Computed values

Al2Fe2SrO6 in I4cm, tetragonal | PBE+U | unit-cell edge length a 10.01 Å | c-axis lattice parameter 6.625 Å